Simulation summary

Calculations on the CsCl-type RuAl Σ3 (111)[11̄0] symmetric tilt boundary with Ti replacing Al (1.62 solute atoms per nm²) with DFT (r2SCAN) (remark: the solute's site lies off the boundary plane) yield a shortest Ti-Ru distance of 2.54 Å, a shortest Ti-Al distance of 3.02 Å, a Bader charge of the Ti solute of 1.45 e and an expansion normal to the boundary, relative to the clean one of 0.02 Å.